Simulation summary

## amorphous HfO2 with 6.7 OH/nm², tetrakis(dimethylamido)hafnium adsorbed on a full inhibitor layer of phenylphosphonic acid (bound by PhPO3H2 + OH* → PC6H5O3* + H* + H2O; 3.3 per nm²), cell footprint 1.19 nm², gas pressure set to 10 Pa
transition-state theory on r²SCAN+rVV10 results
remark: not checked against measurements; one patch of a glass that a learned potential made; with estimated vibrations
log10 of the equilibrium fractional coverage by the intact molecule, ignoring reactions (250 °C): -6.3

## pristine (100) surface of TiN, tris(methylcyclopentadienyl)yttrium adsorbed on a full inhibitor layer of aniline (bound by aniline → C6H6N* + ½ H2; 4.5 per nm²), less one molecule per cell,, lateral cell area: 1.78 nm²
transition-state theory on r²SCAN+rVV10 results
remark: not checked against measurements; with estimated vibrations
Arrhenius activation energy of molecular desorption (250 °C): 0.69 eV
log10 of the prefactor of molecular desorption in s⁻¹ (250 °C): 18.2
log10 of the rate constant of molecular desorption in s⁻¹ (150 °C): 9.9
log10 of the rate constant of molecular desorption in s⁻¹ (250 °C): 11.5
log10 of the rate constant of molecular desorption in s⁻¹ (350 °C): 12.6

## clean W(110), reaction [C2H6N]* + MoO2Br2 → Br* + [C2H6N]MoO2Br* at a full inhibitor layer of bis(dimethylamino)dimethylsilane (bound by SiMe2(NMe2)2 → SiC4H12N* + C2H6N*; 1.3 per nm²), lateral cell area: 1.48 nm²
r²SCAN+rVV10 results
Bader charge of the reacting W atom at the transition state: 0.10 e
Bader charge of the reacting N atom at the transition state: -1.18 e
Bader charge of the reacting Mo atom at the transition state: 1.15 e
Bader charge of the reacting Br atom at the transition state: -0.55 e

## amorphous SiO2 with 4.1 OH/nm², reaction O-H* + HfCl4 → O-HfCl3* + HCl at a full inhibitor layer of octylphosphonic acid (bound by OctPO3H2 + OH* → PC8H18O3* + H2O; 4.1 per nm²), less one molecule per cell,, cell footprint 1.45 nm², gas pressure set to 10 Pa
transition-state theory on rev-vdW-DF2//r²SCAN+rVV10 results
remark: not checked against measurements; from a constrained structure, not a true saddle; one patch of a glass that a learned potential made; the reference layer relaxed to a lower form; the slab has a lower form; the top may be a constrained point on the way into the layer; with estimated vibrations
log10 of the rate constant of the reaction from the adsorbed state in s⁻¹ (250 °C): 8.0

## bare Ru(0001), bis(ethylcyclopentadienyl)manganese adsorbed, 1.01 nm² cell
rev-vdW-DF2//r²SCAN+rVV10 results
remark: this method missed its lab check on desorption; crowded by its periodic images; the adsorbed molecule has a nearly broken bond; the gas's spin state is unsure
molecular adsorption energy (negative if bound): -4.27 eV

## clean Cu(111), reaction [C4H9S]* + Ru(C6H6)(chd) → [C4H9S]Ru(C6H6)* + chd (Ru(C6H6)(chd) = (benzene)(1,3-cyclohexadiene)ruthenium) at a full inhibitor layer of butanethiol (bound by BuSH → C4H9S* + ½ H2; 6.1 per nm²), less one molecule per cell,, cell footprint 1.48 nm², gas pressure set to 10 Pa
transition-state theory on rev-vdW-DF2//r²SCAN+rVV10 results
remark: not checked against measurements; from a constrained structure, not a true saddle; its electronic state is in doubt; the final products' energy is unknown; with estimated vibrations
log10 of the net rate per site in s⁻¹, ignoring competing reactions (150 °C): -47.5
log10 of the net rate per site in s⁻¹, ignoring competing reactions (250 °C): -38.5
log10 of the net rate per site in s⁻¹, ignoring competing reactions (350 °C): -32.4